AlSiCN (P3m1) / HSEsol / ΔHf -0.93 eV/atom